Calculations on the (010) surface of Ge2Sb2SeTe4 (space group Cm) (8.9 Å film) with r2SCAN meta-GGA yield a ⟨dNN⟩ of 2.726 angstrom, a film thickness measured between the outermost atomic centers of 6.034 angstrom and a smallest interatomic separation of 2.586 angstrom. With WC, we obtain for Mn2AuN (space group R-3m) a magnetic moment per atom of 1.1 μ_B/atom.